First-principles data

Calculations on the (10-10) surface of wurtzite AlN in P63mc (13.6 Å film) with r2SCAN+D3(BJ) yield an EA of 2.58 eV. Measurements on AlN (P63mc) find an electron affinity of 1.9 eV.

Calculations on a (112̄0) slab of Be₂YN₂Br in P6̄m2, #187 (9.4 Å thick film) with PBE (remark: doubtful: the cells may differ in a second way, such as a distortion that only some of them made, so their differences needn't come from the stated change) yield an EA of 2.60 eV.

With HSE06@PBE, we obtain for a (010) slab of Pb₃Se₂Te in P2₁/m, #11 (6.6 Å thick film) an EA of 3.87 eV.

Calculations on the (010) surface of Ge5S2Te3 in Cm (6.0 Å film) with PBEsol yield an EA of 4.26 eV.

Calculations on a (010) slab of BaAg₂SnS₄ in I222, #23 (7.1 Å thick film) with HSEsol yield an EA of 3.75 eV.

Calculations on the (10-10) surface of 2H-SiC in P63mc (8.0 Å film, hydrogen-capped) with r2SCAN yield an EA of 1.78 eV.

Calculations on a (110) slab of LiGaO₂ in P4/mmm, #123 (4.2 Å thick film) with r2SCAN yield an EA of 4.33 eV.

With revPBE, we obtain for a (112̄0) slab of HgZnSe₂ in P3m1, #156 (8.3 Å thick film) an EA of 4.20 eV.

Calculations on a film with its surfaces parallel to the (110) planes of ZnSe (roughly 8 angstroms thick) with LDA yield an EA of 4.06 eV.

With PBE0@PBE, we obtain for a sheet of InGaSe2 (remark: doubtful) an EA of 3.46 eV.

Calculations on an atomically thin sheet of Mg₄IBr₇ with LDA yield an EA of 2.65 eV.

With r2SCAN, we obtain for a (010) slab of TlVO₃ in Pbcm, #57 (21.9 Å thick film) an EA of 4.20 eV.

Calculations on an atomically thin sheet of Sn₂SSe₃ in P2₁/m, #11 (1L nanosheet) with r2SCAN (remark: doubtful) yield an EA of 5.31 eV.

Calculations on a (112̄0) slab of MgCdSSe in P3m1, #156 (8.4 Å thick film) with LDA yield an EA of 4.32 eV.

Calculations on the (111) surface of Cs2SnCl6 in Fm-3m (11.5 Å film) with HSEsol yield an EA of 3.73 eV.

Calculations on a (110) slab of SrCaPCl in P4/mmm, #123 (12.1 Å thick film) with PBEsol yield an EA of 2.81 eV.

With revPBE, we obtain for a (112̄0) slab of PbSnSSe in R3m, #160 (8.4 Å thick film) an EA of 3.40 eV.

Calculations on an atomically thin sheet of W₂Te₃S in Cm, #8 (layer count 2) with rev-vdW-DF2 (remark: doubtful) yield an EA of 3.95 eV.

Calculations on a (112̄0) slab of Sr₂OS in R3̄m, #166 (4.0 Å thick film) with PBE yield an EA of 1.94 eV.

Calculations on a (100) slab of Zn₂SeS in Pmn2₁, #31 (5.8 Å thick film) with PBE yield an EA of 3.14 eV.

Calculations on a (112̄0) slab of InGa₂PAs₂ in P3m1, #156 (6.1 Å thick film) with HSE06 yield an EA of 4.55 eV.

Calculations on a (110) slab of Ba₂S₃ in I4₁md, #109 (4.3 Å thick film) with PBE yield an EA of 2.47 eV.

With PBE, we obtain for a (112̄0) slab of Ga₅N₂P₂As in R3m, #160 (7.2 Å thick film) an EA of 4.14 eV.

Calculations on an atomically thin sheet of Hf₂ZrS₆ in C2/m, #12 (1L nanosheet) with HSE06@PBE yield an EA of 4.81 eV.